Computed values

crystal, system, theory, workfunction [eV]
ordered GeS0.5Se1.5, 2D sheet, DFT-PBE, 5.7